With r2SCAN + Boltzmann transport with a constant mean free path, we obtain for Sc3TlC (Pm-3m) (r2SCAN structure) (remark: this method missed its lab check; its Fermi surface is small, so slight doping could change this greatly) an apparent carrier density from the size of the mean Hall coefficient at 295 K of 0.0361 ×10²² cm⁻³ and a Hall mobility at 295 K per nm of mean free path of 4.47 cm²/(V s).